According to ωB97M-V//ωB97X-D3(BJ), the EI fragmentation GeH$_{2}$(NH$_{3}$) + e⁻ → [NH$_{3}$]⁺ + GeH$_{2}$ + 2e⁻ (gas phase) (remark: not checked against measurements) has a thermochemical threshold E$_{th}$(0 K) of 11.00 eV. At the ωB97M-V//ωB97X-D3(BJ) level, the gas-phase dissociative electron attachment e⁻ + InCl(NEtMe) → InCl + NEtMe⁻ (remark: not checked against measurements) shows a thermochemical threshold E$_{th}$(0 K) of -0.06 eV.